Calculated properties

With DFT-PBEsol, we obtain for rhombohedral Ca<sub>2</sub>Co<sub>3</sub>Pt (space group R-3m, rhombohedral) (remark: without LO-TO splitting) a top zone-centre optical mode of 249 cm^-1.

Calculations on monoclinic Y<sub>4</sub>PNS<sub>2</sub> (space group P2/m, monoclinic) with DFT-HSE06 yield a formation energy from the elements of -2.00 eV atom⁻¹.